Calculated properties

| Crystal | Symmetry | System | Functional | Remark | Result |
|---|---|---|---|---|---|
| tetragonal Se3W | P4/ncc | -1.5% biaxial strain parallel to (001), zero out-of-plane strain | r2SCAN+D3(BJ) | - | harmonic mean of the directional hole effective masses 1.520 m0; total energy per atom referenced to zero strain 7.006 meV per atom; mean in-plane stress σ_∥ (positive = tensile) -2.609 GPa |
| GaAlN2 | Pmn21 | -1.2% uniaxial strain along [100] | WC | - | harmonic mean of the directional hole effective masses 0.567 m0 |
| HfZrO4 | P21/m | - | DFT (PBEsol) | doubtful | harmonic mean of the directional hole effective masses 1.832 m0 |
| rhombohedral Bi2S3Sb2Se3 | R3m | +0.5% [1-100] uniaxial strain | r2SCAN+D3(BJ) | - | harmonic mean of the directional hole effective masses 0.342 m0 |
| orthorhombic AlB3N3P | Pmm2 | at 4.5 GPa | GFN1-xTB (tight binding) | doubtful | harmonic mean of the directional hole effective masses 0.502 m0 |
| Ruddlesden-Popper MnO4Sr2 | - | -2% [110] uniaxial strain | DFT (PBEsol) | doubtful | harmonic mean of the directional hole effective masses 3.032 m0 |
| monoclinic InN2Sc | P2/m | - | DFT (PBEsol) | - | harmonic mean of the directional hole effective masses 0.491 m0 |
| tetragonal Cd2STe | P-4m2 | - | DFT (r2SCAN) | - | harmonic mean of the directional hole effective masses 0.246 m0 |